DFT results

PBEsol ΔSCF on HSE06+D3(BJ) geometries predicts that a W atom (bonded to 5 Se at 2.47 to 2.55 Å; 2.6 Å from the defect's centre; 3.0 Å into the monolayer WSe2 from the other interface) at a Se vacancy (charge -2; 1.6 Å into the monolayer WSe2 from the interface) in a stack of HfO<sub>2</sub> (amorphous) on WSe<sub>2</sub> (monolayer) (remark: atoms' shifts narrowly missed their lab check; one small model of the interface) has a W 4f BE shift with respect to the mean line of pristine 1L WSe<sub>2</sub> of -1.15 eV, an initial-state part of the W 4f shift (relative to the mean line inside the monolayer WSe2 without the defect) of -1.09 eV and a final-state (screening) part of the W 4f shift (relative to the mean line inside the monolayer WSe2 without the defect) of -0.06 eV.

PBEsol ΔSCF on r2SCAN geometries predicts that a Nb dopant on a W site neighboring a vacant S site in 2H-WS<sub>2</sub> [P6<sub>3</sub>/mmc] (2H polytype, at the measured lattice, charge -1, atom: W with 5 S at 2.37 to 2.40 Å and 1 Nb at 3.05 Å, 2.4 Å from the defect) (remark: such values missed their lab check, which had only other elements) has a change in tungsten 4f binding energy from its perfect-crystal value of -0.66 eV.

PBEsol ΔSCF on r2SCAN geometries gives a N dopant on a Se site neighboring a Re dopant on a W site in 2H-WSe<sub>2</sub> (2H polytype, at the measured lattice, charge 0, atom: W with 1 N at 2.02 Å and 5 Se at 2.54 to 2.55 Å, 2.0 Å from the defect) (remark: such values missed their lab check, which had only other elements) a change in tungsten 4f binding energy from its perfect-crystal value of 0.16 eV.

r2SCAN ΔSCF predicts that a W atom (bonded to 1 H at 1.87 Å, 2 O at 2.03 to 2.08 Å and 6 W at 2.72 to 3.27 Å; bonded to the added H; in the electrode's outer plane that the polarization points away from) at interstitial H (0.9 Å outside the electrode's outer plane that the polarization points away from) in a stack of orthorhombic Hf0.5Zr0.5O2 between W(001) electrodes with 6.0 more O per nm² (remark: atoms' shifts narrowly missed their lab check; one small model of the interface; the stack has a lower, rebuilt form) has a W 4f core-level shift relative to the same atom in the defect-free structure of 0.16 eV.